Calculated properties

r2SCAN gives (La, W)-codoped t-ZrO2 (P42/nmc) with dopants on 12.5% and 6.25% of cation sites, respectively (stress-free, one quasi-random Zr26La4W2O64 cell) (remark: not checked against measurements; the tetragonal cell is distorted, and is tetragonal only on average) a shortest edge of the pseudocubic cell of 5.162 Å, a middle edge of the pseudocubic cell of 5.181 Å and a longest edge of the pseudocubic cell of 5.358 Å.
r2SCAN+rVV10 gives W(NtBu)2(NMe2)2 adsorbed on fluorinated bixbyite In2O3(111), with 3.4 bridging F per nm² (coverage 0.56 per nm², intact) (remark: a bond of the surface opens) a shortest bond from adsorbate W to surface O of 2.36 Å, a shortest bond from adsorbate N to surface In of 2.28 Å, a shortest bond from adsorbate W to surface F of 2.23 Å, a largest change in W-N bond length on adsorption of 0.155 Å, a largest change in C-N bond length on adsorption of 0.032 Å and a largest change in C-H bond length on adsorption of 0.010 Å.
PBEsol gives the band of the symmetric Ru-F stretch of F bonded to three Ru (2 modes per cell) at the reacting site before the step WF4* → WF3* + F* (earlier: WF6 dissociates at its bond to F, then the fragment gives F to the face) on pristine Ru(0001) (1.0 nm² cell) a mean length of the stretching bonds of 2.239 Å.
r2SCAN+rVV10 gives the reaction Sn(NMe2)4 → Sn(NMe2)3* + NMe2* (dissociative adsorption) on bare α-quartz SiO2(0001), closed by siloxane bridges (1.44 nm² cell) (remark: another bond may react more easily; may be largely strain) a length of the new Sn-O bond in the product of 2.00 Å and a length of the new N-Si bond in the product of 1.70 Å.
rev-vdW-DF2 predicts that a layer of atomic O on the Si-terminated hexagonal MoSi2(10-11) surface (9.8 O atoms/nm²) (remark: this method missed its lab check on pure metals; the layer reconstructs the surface, and other reconstructions may be lower) has a mean adsorption energy per O atom (O taken from gaseous H2O minus H2, negative if exothermic) of -1.34 eV.
r2SCAN+rVV10//rev-vdW-DF2 gives the surface reaction SiH4_ad → SiH3_ad + H_ad on Si-terminated TaSi2(10-12) in the presence of 7.9 coadsorbed Br per nm² (1.53 nm² cell) (remark: the same calculation in rev-vdW-DF2 missed its lab check on clean surfaces' barriers; the surface itself rearranges; an adsorbed state may be short-lived; the layer has a lower arrangement that the search missed; the layer rearranges into a higher form than its reference, and a lower one may exist; may include a further rebuilding of the surface; getting through the layer probably has a higher barrier) a reverse activation barrier from the separately adsorbed products of 0.71 eV.
r2SCAN+rVV10 predicts that the reaction Hf-O + CH3OH → Hf-OCH3 + H-O of one molecule with one Hf-O bond in vitreous HfSiO4 (at one 2.02 Å bond picked as typical, with the attacked Hf bonded to 6 O, and the leaving O to 3 Hf at angles of 113° and 147° to the bond) (remark: this method missed its lab check on reaction energies; a learned potential made the glass; other bonds change too; the search is unsure in glasses with a metal; the attacked bond doesn't fully break) has a free energy of reaction (each gas at 1 bar, 25 °C) of 1.15 eV, a free energy of reaction (each gas at 1 bar, 400 °C) of 1.93 eV and a free energy of reaction (each gas at 1 bar, 900 °C) of 2.94 eV.
r2SCAN ΔSCF on r2SCAN+rVV10 geometries gives a Cl atom (bonded to 4 Ta of the surface) of reacted MoCl5 (split into Mo (on Ta) and 5 × Cl (on Ta)) on bare Ta(110) surface (coverage 0.81 per nm²) (remark: its lab check passed, but had no case like this; other products may be lower) a core-level Cl 2p3/2 binding energy (from the Fermi level, calibrated to one measured line) of 199.85 eV.
PBEsol on HSE06 geometries predicts that a cobalt substitutional on titanium in rutile titanium dioxide (charge -2, spin 3/2, about D2h symmetry, nucleus: O with 2 Ti at 1.86 to 1.87 Å and 1 Co at 2.08 Å, 2.08 Å from the atom with the most spin, mean of 4 alike) has an isotropic ¹⁷O hyperfine coupling a of -12.2 MHz, an axial ¹⁷O hyperfine coupling b (A∥ = a + 2b) of -2.66 MHz, a quadrupole coupling eQVzz/h of ¹⁷O of 1.14 MHz and a net spin on the atom (in its Voronoi cell) of 0.056 electrons.
a mean-field microkinetic model on rev-vdW-DF2 (worse than guessing on published processes) predicts that thermal ALD of CuAl on Al/Cu-terminated η2-CuAl(001) (axes b < c < a) from Cu(hfac)2, then Al(CH3)3 (doses: 10 Pa for 2 s then 100 Pa for 10 s, with 5 s purges, hfac: hexafluoroacetylacetonate) (remark: this model missed its lab check; the precursor already loosens a ligand as it lands; the model has no sink for the precursor's carbon, so any that stays limits growth; saturation is unsure, as dense layers rebuild the surface; no growth of CuAl, with solid Al2O3 favoured; that may be false, as this functional puts deposition too far uphill; the co-reactant alone keeps depositing its own metal) has a net Al growth per cycle (400 °C) of 0.00 atoms/nm² and a net Cu growth per cycle (400 °C) of 0.00 atoms/nm².
r2SCAN gives the 12 In atoms in a-In-Ga-O (cation ratio In:Ga = 1:5) (defect-free, quenched sample 5) (remark: such values missed their lab check, which had only other elements; a learned potential made the glass) a mean size of the quadrupole coupling C_Q of ¹¹⁵In (over all) of 244 MHz, a mean size of the quadrupole coupling C_Q of ¹¹⁵In (over the 5 bonded to 5 O) of 223 MHz and a mean size of the quadrupole coupling C_Q of ¹¹⁵In (over the 7 bonded to 6 O) of 258 MHz.
transition-state theory on r2SCAN+rVV10 gives the reaction S-S + CH3OH → S-OCH3 + H-S of one molecule with one S-S bond in vitreous GeS2 (at one 2.06 Å bond picked for a low product, with the attacked S bonded to 1 S and 1 Ge, and the leaving S to 1 S and 1 Ge at an angle of 95° to the bond) (remark: not checked against measurements; a learned potential made the glass; may be several orders of magnitude too high; the highest of 2 saddles; no tunnelling or back reaction) a log10 of the rate constant in s⁻¹ (once the molecule is beside the bond, 25 °C) of -39.8 and a log10 of the rate per bond in s⁻¹ (in equilibrium with the gas at 1 bar, 25 °C) of -41.6.